At the r²SCAN with HSE06 band edges level, an iron interstitial in indium aluminum phosphide (InAl₃P₄) in P-43m (an ordered alloy) (remark: a lower state may be missing) shows a zero-phonon line for electron capture in charge state +2 of 1.65 eV, an E_rel (e⁻ capture at q = +2) of 0.15 eV, an avg. phonon energy (e⁻ capture at q = +2) of 39 meV, a Huang–Rhys factor (lower bound) for electron capture in the +2 charge state of 3.8, a classical energy barrier to non-radiative electron capture by the defect in charge state +2 of 3.78 eV and an emission bandwidth at 300 K for electron capture by a center of charge +2 of 0.22 eV.
According to r²SCAN with HSE06 band edges, a chromium-on-zirconium substitution in zircon-type ZrSiO₄ (remark: this method missed its lab check on levels) has a zero-phonon line for electron capture in charge state 0 of 4.57 eV, an E_rel (e⁻ capture at q = 0) of 1.31 eV, an avg. phonon energy (e⁻ capture at q = 0) of 67 meV, a Huang–Rhys factor (lower bound) for electron capture in the 0 charge state of 19.4, a classical energy barrier to non-radiative electron capture by the defect in charge state 0 of 2.03 eV and an emission bandwidth at 300 K for electron capture by a center of charge 0 of 0.75 eV.
At the DD-RSH-CAM level, a rhodium-on-magnesium substitution in magnesium zinc selenide (MgZn₃Se₄) in P-43m (an ordered alloy) shows an E_ZPL (hole capture, initial charge -1) of 2.48 eV, a Franck–Condon shift for hole capture at charge -1 of 0.39 eV, a mean phonon energy ħω for hole capture at q = -1 of 19 meV, a lower bound on the HR factor for hole capture at charge -1 of 20.5, a classical nonradiative hole-trapping barrier (defect charge -1 before capture) of 2.81 eV and a luminescence band maximum for radiative capture of a hole by the defect with charge -1 of 2.09 eV.
At the r²SCAN with HSE06 band edges level, a bismuth-on-selenium substitution in magnesium zinc selenide (MgZn₇Se₈) in F-43m (an ordered alloy, on the 16e site with 4 Zn neighbours at a mean 2.47 Å) (remark: this method missed its lab check on levels) shows an E_ZPL (hole capture, initial charge -1) of 1.36 eV, a Franck–Condon shift for hole capture at charge -1 of 0.34 eV, a mean phonon energy ħω for hole capture at q = -1 of 22 meV, a lower bound on the HR factor for hole capture at charge -1 of 15.6, a classical nonradiative hole-trapping barrier (defect charge -1 before capture) of 0.77 eV and a full width at half maximum of the emission band at 300 K for hole capture at charge -1 of 0.32 eV.